Simulation summary

DFT (LDA) run on C4H4O2 (P21) (remark: doubtful) finished: hole conductivity effective mass (directional harmonic mean) = 2.826 m_0
revTPSS run on ilmenite-type ZnGeO3 (R-3) finished: hole conductivity effective mass (directional harmonic mean) = 2.155 m_0
optB88-vdW run on AuRbF6 (R-3m) finished: hole conductivity effective mass (directional harmonic mean) = 3.823 m_0
r²SCAN+D3(BJ) run on C14H18Br2N2Pd (P-1), at a pressure of 4 GPa (remark: doubtful) finished: hole conductivity effective mass (directional harmonic mean) = 3.947 m_0
DFT-r2SCAN run on Cs2TeO4 (I4/mmm) finished: hole conductivity effective mass (directional harmonic mean) = 1.723 m_0, G_VRH = 32.64 GPa, VRH Young's modulus = 78.50 GPa, elastic stiffness constant C11 = 153.2 GPa, elastic stiffness constant C12 = 27.31 GPa
MS2 run on 1:2 ordered perovskite Ta2MgBa3O9 (remark: doubtful) finished: hole conductivity effective mass (directional harmonic mean) = 1.291 m_0
DFT-r2SCAN run on Al2Ga3P4Sb (R3m) finished: hole conductivity effective mass (directional harmonic mean) = 0.221 m_0, median energy of optical excitations = 4.673 eV
DFT-PBEsol run on AuAl3O6 (P-1), at a pressure of 2 GPa finished: hole conductivity effective mass (directional harmonic mean) = 2.065 m_0, median energy of optical excitations = 6.639 eV
MGGAC run on Ca4Hf3O10 (I4/mmm), on the lattice of Sr4Hf3O10 finished: hole conductivity effective mass (directional harmonic mean) = 1.450 m_0
DFT-PBEsol run on CuLiRbAs (P2_1/m) finished: hole conductivity effective mass (directional harmonic mean) = 0.268 m_0
DFT-r2SCAN run on NbY3O7 (Cmcm) finished: hole conductivity effective mass (directional harmonic mean) = 2.023 m_0
MS1 run on PdLuLiGe (F-43m) finished: hole conductivity effective mass (directional harmonic mean) = 0.218 m_0
DFT-PBEsol run on chalcopyrite GaAgTe2, ε_[110] = +1%, uniaxial (remark: doubtful: the gap is so narrow that the bands may be inverted) finished: hole conductivity effective mass (directional harmonic mean) = 0.076 m_0
SCAN+rVV10 run on VInO4 (I4_1/a), cell parameters taken from ScVO4 (remark: doubtful) finished: hole conductivity effective mass (directional harmonic mean) = 1.917 m_0
DFT-PBEsol run on AuC2N3 (Cmcm) (remark: doubtful) finished: hole conductivity effective mass (directional harmonic mean) = 0.716 m_0
r²SCAN+rVV10 run on RbLi2BrCl2 (Immm), -0.8% uniaxial strain along [010] (remark: doubtful) finished: hole conductivity effective mass (directional harmonic mean) = 1.464 m_0
DFT-r2SCAN run on AlTe (C2/m) finished: hole conductivity effective mass (directional harmonic mean) = 0.541 m_0
GLLB-SC run on K3NaNb4O12 (Im-3m), -3.6% biaxial strain in the (111) plane (remark: doubtful) finished: hole conductivity effective mass (directional harmonic mean) = 1.489 m_0
DFT-r2SCAN run on ordered AlAs0.25Sb0.75 (R3m) finished: hole conductivity effective mass (directional harmonic mean) = 0.217 m_0
GLLB-SC run on C16H11IO (P1) finished: hole conductivity effective mass (directional harmonic mean) = 2.600 m_0
DFT-PBEsol run on PbTe (P6_3/mmc) finished: hole conductivity effective mass (directional harmonic mean) = 0.193 m_0; vs observed: PbTe (Fm-3m): hole mass 0.2 m_e (overall value)
TASK run on HgNaSe (C2/m) finished: hole conductivity effective mass (directional harmonic mean) = 0.591 m_0
PBEsol+D3 run on C25H23NS (C2) (remark: doubtful) finished: hole conductivity effective mass (directional harmonic mean) = 4.767 m_0
DFT-r2SCAN run on ordered Rb0.5K0.5P3 (P4/nbm) (remark: doubtful) finished: hole conductivity effective mass (directional harmonic mean) = 0.593 m_0
DFT (LDA) run on Cs6OSe2 (P-3m1), at a pressure of 1 GPa finished: hole conductivity effective mass (directional harmonic mean) = 0.974 m_0
SCAN+rVV10 run on ordered Ba0.8Ca0.2O (I4/m) finished: hole conductivity effective mass (directional harmonic mean) = 0.957 m_0
DFT-r2SCAN run on TiCaBr5 (C2/c) (remark: doubtful) finished: hole conductivity effective mass (directional harmonic mean) = 4.550 m_0
GLLB-SC run on Mg2Hg2SSe3 (P3m1) finished: hole conductivity effective mass (directional harmonic mean) = 0.283 m_0
DFT-r2SCAN run on InPS2Se2 (P1) (remark: doubtful) finished: hole conductivity effective mass (directional harmonic mean) = 0.805 m_0
DFT-PBEsol run on AgRbSn2O3 (R-3m) finished: hole conductivity effective mass (directional harmonic mean) = 0.200 m_0, median energy of optical excitations = 3.481 eV
DFT-r2SCAN run on HfHgCu2S3Se (Cm) (remark: doubtful) finished: hole conductivity effective mass (directional harmonic mean) = 0.688 m_0
OFR2 run on BiAlCa2O6 (I4/m) (remark: doubtful) finished: hole conductivity effective mass (directional harmonic mean) = 1.916 m_0